Mn4CuS8 [F-43m], (001) surface, 13.8 Å film by PBEsol+DMFT (remark: not the ground state) → largest paramagnetic-state d-shell local moment at long times 3.458 μB, largest equal-time local magnetic moment of any d shell 3.646 μB
GaS (gallium(II) sulfide) [R-3m], Ti-on-Ga substitution, 7.14% Ti by PBEsol+DMFT → largest paramagnetic-state d-shell local moment at long times 0.979 μB, largest equal-time local magnetic moment of any d shell 1.530 μB
Fe9Se7S [F-43m] by PBEsol+DMFT → largest paramagnetic-state d-shell local moment at long times 1.894 μB, largest equal-time local magnetic moment of any d shell 2.381 μB, quasiparticle mass enhancement 4.241
Co4Ga3Ge [R3], As-on-Ge substitution, 1 in 4 by PBEsol+DMFT → largest paramagnetic-state d-shell local moment at long times 0.346 μB, largest equal-time local magnetic moment of any d shell 1.417 μB
VF3 (vanadium(III) fluoride) [Pm-3m] by PBEsol+DMFT → largest paramagnetic-state d-shell local moment at long times 1.958 μB, largest equal-time local magnetic moment of any d shell 2.078 μB
double perovskite Sc2MnNiO6, neutral Mn monovacancy, 40-atom cell by PBEsol+DMFT (remark: not the ground state) → largest paramagnetic-state d-shell local moment at long times 2.946 μB, largest equal-time local magnetic moment of any d shell 3.154 μB
Mn2CoGe [F-43m], Ga-on-Co substitution, 1 in 8 by PBEsol+DMFT → largest paramagnetic-state d-shell local moment at long times 3.155 μB, largest equal-time local magnetic moment of any d shell 3.393 μB
KMnF3 [I4/mcm], Ga substituting for Mn, 1 in 8 by PBEsol+DMFT → largest paramagnetic-state d-shell local moment at long times 4.911 μB, largest equal-time local magnetic moment of any d shell 4.920 μB
LaCrP2O8 [P-3] by PBEsol+DMFT → largest paramagnetic-state d-shell local moment at long times 2.944 μB, largest equal-time local magnetic moment of any d shell 3.075 μB
CrWMn2Rh12 [I4/mmm] by PBEsol+DMFT → largest paramagnetic-state d-shell local moment at long times 3.677 μB, largest equal-time local magnetic moment of any d shell 3.837 μB
NiSbO4 [I41md] by PBEsol+DMFT → largest paramagnetic-state d-shell local moment at long times 0.776 μB, largest equal-time local magnetic moment of any d shell 1.398 μB, quasiparticle mass enhancement 3.036
WMoAl2N4 [P3m1] by PBEsol+DMFT → largest paramagnetic-state d-shell local moment at long times 0.102 μB, largest equal-time local magnetic moment of any d shell 1.762 μB, quasiparticle mass enhancement 1.082
CrNi7 [P-6m2] by PBEsol+DMFT → largest paramagnetic-state d-shell local moment at long times 1.897 μB, largest equal-time local magnetic moment of any d shell 2.730 μB
TiPd2Zn3 [P4mm] by PBEsol+DMFT → largest paramagnetic-state d-shell local moment at long times 0.517 μB, largest equal-time local magnetic moment of any d shell 1.769 μB, quasiparticle mass enhancement 1.393
FeZn2(001) surface [I41/amd], 16.3 Å film by PBEsol+DMFT → largest paramagnetic-state d-shell local moment at long times 1.824 μB, largest equal-time local magnetic moment of any d shell 2.178 μB
TiTaO4(010) surface [P2/c], 16.9 Å film by PBEsol+DMFT → largest paramagnetic-state d-shell local moment at long times 0.936 μB, largest equal-time local magnetic moment of any d shell 1.329 μB